{"compound": "monoclinic Zr15RhSi16", "space_group": "C2", "method": "r²SCAN", "D_calc [g/cm³]": 5.71, "energy relative to competing phases [meV/atom]": 62, "E_coh per atom [eV/atom]": 6.08, "DOS(EF) [per eV per atom]": 0.37}